With DFT (r2SCAN), we obtain for Y4CuGa3 in P4/mmm a mean Bader basin volume (Y) of 17.1 Å³, a mean Bader basin volume (Cu) of 24.4 Å³ and a mean Bader basin volume (Ga) of 28.6 Å³.
Calculations on C12H12F12 in P-1 with r2SCAN+rVV10 yield a mean Bader basin volume (C) of 6.0 Å³, a mean Bader basin volume (H) of 6.1 Å³ and a mean Bader basin volume (F) of 14.6 Å³.
Calculations on Ni3VTe2Se2 in Cmm2 with DFT (r2SCAN) yield a mean Bader basin volume (Ni) of 14.6 Å³, a mean Bader basin volume (V) of 10.6 Å³, a mean Bader basin volume (Te) of 32.3 Å³ and a mean Bader basin volume (Se) of 26.9 Å³.
With DFT (r2SCAN), we obtain for KNa2Zn2F7 in I4/mmm a mean Bader basin volume (K) of 17.4 Å³, a mean Bader basin volume (Na) of 9.3 Å³, a mean Bader basin volume (Zn) of 8.1 Å³ and a mean Bader basin volume (F) of 15.1 Å³.
With r2SCAN+rVV10, we obtain for C8H10Cu2I3NO2 in P-1 a mean Bader basin volume (N) of 11.2 Å³, a mean Bader basin volume (H) of 6.2 Å³, a mean Bader basin volume (Cu) of 15.1 Å³, a mean Bader basin volume (C) of 9.5 Å³, a mean Bader basin volume (O) of 15.8 Å³ and a mean Bader basin volume (I) of 45.8 Å³.
With DFT (r2SCAN), we obtain for Fe10ZnAl5 in I422 a mean Bader basin volume (Fe) of 14.8 Å³, a mean Bader basin volume (Zn) of 15.7 Å³ and a mean Bader basin volume (Al) of 7.8 Å³.
With DFT (r2SCAN), we obtain for YRh2Si in Cmcm a mean Bader basin volume (Y) of 14.9 Å³, a mean Bader basin volume (Rh) of 21.6 Å³ and a mean Bader basin volume (Si) of 12.0 Å³.
Calculations on Sc8GeSe4S3 in R-3m with DFT (r2SCAN) yield a mean Bader basin volume (Sc) of 11.2 Å³, a mean Bader basin volume (Ge) of 29.0 Å³, a mean Bader basin volume (Se) of 29.1 Å³ and a mean Bader basin volume (S) of 25.4 Å³.
Calculations on ScFeZn in Imma with DFT (r2SCAN) yield a mean Bader basin volume (Sc) of 11.9 Å³, a mean Bader basin volume (Fe) of 17.6 Å³ and a mean Bader basin volume (Zn) of 17.6 Å³.
Calculations on ScZrCo10 in Pmmm with DFT (r2SCAN) yield a mean Bader basin volume (Sc) of 10.8 Å³, a mean Bader basin volume (Zr) of 13.9 Å³ and a mean Bader basin volume (Co) of 13.1 Å³.
Calculations on CaIrCu in Imma with DFT (r2SCAN) yield a mean Bader basin volume (Ca) of 12.6 Å³, a mean Bader basin volume (Ir) of 23.4 Å³ and a mean Bader basin volume (Cu) of 15.2 Å³.
With DFT (r2SCAN), we obtain for NbV2WMo5 in Cmc2_1 a mean Bader basin volume (Nb) of 15.4 Å³, a mean Bader basin volume (V) of 11.3 Å³, a mean Bader basin volume (W) of 18.0 Å³ and a mean Bader basin volume (Mo) of 16.4 Å³.